SrMnO3 [C2/c, No. 15]
functional: r2SCAN+U
hull distance: 45 meV/atom
D_calc: 5.07 g/cc

RbKCo2Br6 [C2/c, No. 15]
functional: r2SCAN+U+rVV10
Br 4p electron count per atom (filled states): 5.6
occupied Br 4p band center relative to the valence band maximum: -1.37 eV

Zr4Sn2CN [P-3m1, No. 164]
functional: r²SCAN
Zr 4d electron count per atom (filled states): 2.9
mean energy of the filled zirconium 4d states measured from the Fermi level: -2.92 eV
Sn 5s electron count per atom (filled states): 1.4
mean energy of the filled tin 5s states measured from the Fermi level: -7.80 eV
Sn 5p electron count per atom (filled states): 2.8
mean energy of the filled tin 5p states measured from the Fermi level: -3.21 eV

Ba2Cu3AlGe4 [P-4m2]
functional: r²SCAN
formation enthalpy: -0.37 eV/atom

MgHfZr2N [P4/mmm, No. 123]
functional: r²SCAN
average QTAIM atomic volume of Mg: 6.5 Å³
average QTAIM atomic volume of Hf: 25.6 Å³
average QTAIM atomic volume of Zr: 22.7 Å³
average QTAIM atomic volume of N: 13.6 Å³

AsAtO5 [Cc, No. 9]
functional: r²SCAN
EFG tensor eigenvalue V_zz for As: -1.81 ×10²¹ V/m²
electric field gradient asymmetry η at the arsenic nucleus: 0.24
As quadrupolar coupling constant C_Q (absolute value): 13.6 MHz
As NQR frequency ν_NQR (highest line): 6.87 MHz
EFG tensor eigenvalue V_zz for At: -115 ×10²¹ V/m²
electric field gradient asymmetry η at the astatine nucleus: 0.17

FrLa(CO3)2 [C2/c, No. 15]
functional: HSE06
computed direct band gap: 6.01 eV
computed E_g^SOC: 6.00 eV
computed E_g^dir (with SOC): 6.00 eV

SrRhAsO6 [P312, No. 149]
functional: r²SCAN
B_0: 113 GPa